First-principles data

Formula; Symmetry; Functional; Result
Ni6 O24 P7; P2₁/m, monoclinic; r²SCAN+U; "mass per unit volume 3.82 g cm⁻³; formation energy ΔEcp relative to the most competing phases 29 meV atom⁻¹; DOS at the Fermi level 0.27 per eV per atom"
MgIn; P4/mmm; r²SCAN; computed band gap Eg 0.00 eV
La1 Nb1 Si1; P4/nmm, tetragonal; r²SCAN; "G-modulus 22 GPa; Young's modulus E 59 GPa"
Mg1 N1 Y3; Imma, orthorhombic; r²SCAN; "G-modulus 52 GPa; Young's modulus E 125 GPa"
Ti6VO12; P1; r²SCAN+U; E_form -3.13 eV per atom
Ag2 Mg1 S1 Se3 Si1; Cm, monoclinic; HSE06; computed Eg (direct) 1.99 eV
O6 Os1 Sr2 Y1; P2₁/c, monoclinic; r²SCAN; volume 13.8 Å3/atom
B1 Sc3 Sn1; Pm-3m, cubic; HSE06; "K_HSE06 90 GPa; G_HSE06 79 GPa; HSE06 Young's modulus 183 GPa"